K2SnS3 (space group Cmc21) / r2SCAN+rVV10 / ρ<sub>calc</sub> 2.82 g/cc / formation energy ΔE<sub>cp</sub> relative to the most competing phases 32 meV per atom / E<sub>coh</sub> 3.49 eV per atom
Pt<sub>2</sub>AgSe<sub>3</sub> (space group P-3m1, trigonal) / r2SCAN+rVV10 / theoretical bandgap 0.22 eV
LiMgGa (space group P-3m1) / r2SCAN / hyperbolic window width ΔE 0.00 eV / CIELAB chroma 4 / perceptual lightness L* 87 / CIELAB a* -1 / b* (yellowness/blueness) -4 / smallest eigenvalue of the plasma frequency tensor 3.86 eV
AuSrSb (space group P6<sub>3</sub>/mmc, hexagonal) / r2SCAN+rVV10 / ρ<sub>calc</sub> 8.12 g/cc / formation energy ΔE<sub>cp</sub> relative to the most competing phases -133 meV per atom / E<sub>coh</sub> 3.85 eV per atom / density of states at the Fermi level 0.03 per eV per atom
PbTeO<sub>3</sub> (space group R3m, rhombohedral) / r2SCANh / E<sub>form</sub> -1.12 eV per atom
Rb2Sn2O3 (space group Pm-3m) / G0W0 with spin-orbit coupling / theoretical bandgap 2.91 eV
InMg<sub>2</sub>Sc<sub>3</sub> (space group P-3m1, trigonal) / r2SCAN / atomic volume 22.6 Å³ per atom
BiAgCs<sub>2</sub>Cl<sub>6</sub> double perovskite (space group Fm-3m, cubic) / r2SCAN / m<sub>h</sub>* along the heaviest direction 0.49 mₑ / energy separation between the highest and second-highest valence bands at the VBM k-point 0.72 eV / minimum energy separation to the next conduction band for states near the CBM 1.70 eV / closest approach in energy of the top valence band to the next lower band around the VBM 0.62 eV / energy of the lowest opposite-spin conduction state above the conduction band minimum 0.00 eV / absolute VBM offset between spin channels 0.00 eV
VCu<sub>2</sub>LiS<sub>4</sub> (space group P-42m, tetragonal) / PBEsol / net spin moment 0.00 μB/atom
InAgS<sub>2</sub> (space group R-3m, rhombohedral) / HSE06 / theoretical bandgap 1.04 eV [experiment: InAgS2 (phase not stated): band gap = 1.95 eV]
CuNa<sub>5</sub>O<sub>2</sub>S (space group P4/mmm, tetragonal) / r2SCAN (remark: without LO-TO splitting) / highest-frequency Γ mode without LO–TO splitting 663 cm-1
Cu<sub>2</sub>La<sub>2</sub>Cl (space group P-6m2, hexagonal) / r2SCAN / E<sub>form</sub> -0.87 eV per atom
SrS<sub>3</sub>O<sub>10</sub> (space group P1, triclinic) / a learned potential, harmonic, on a structure that the potential relaxed and DFT didn't / lowest Γ-point optical phonon frequency from a machine-learned potential (negative if imaginary) 66 cm-1 / MLIP highest zone-center phonon frequency without the non-analytical correction 1452 cm-1 / minimum phonon frequency over cell-doubling q-points with a machine-learned interatomic potential (negative values denote imaginary frequencies) 4 cm-1 / largest imaginary phonon frequency from a machine-learning potential (given as negative, 0 if none) 0 cm-1 / phonon ω<sub>max</sub> (MLIP) 1475 cm-1 / average phonon frequency from a machine-learning interatomic potential 530 cm-1
BeCu<sub>2</sub>F<sub>6</sub> (space group Pnma, orthorhombic) / r2SCAN+rVV10 / maximum local magnetic moment 0.75 μ_B / magnetisation μ<sub>0M</sub> 0.00 T / FM stabilisation energy against the most favourable competing order -13.8 meV per magnetic atom
NaZnMoO<sub>5</sub>H (space group Pnma, orthorhombic) / r2SCAN+rVV10 / net spin moment 0.00 μB/atom
LuTcB4 (space group P6/mmm) / r2SCAN / E<sub>form</sub> -0.47 eV per atom